Computed values

| compound | symmetry | case | functional | remark | computed largest gap near EF [eV] | computed occupied-unoccupied gap [eV] |
|---|---|---|---|---|---|---|
| Cs2CuK2RbSb2 | R-3m, No. 166 | point defect Cs_{K} (q = 0), 32 atoms/cell | vdW-DF2 | - | 0.839 | 0.839 |
| Mn2O6Ti | P-31m, No. 162 | - | r2SCAN | not the ground state | 1.485 | 1.485 |